Computed values

Crystal & Symmetry & Functional & Heat of formation [eV atom⁻¹] \\
\hline
Mn$_4$CrTi$_3$ & P4/mmm, No. 123 & r2SCAN & -0.10 \\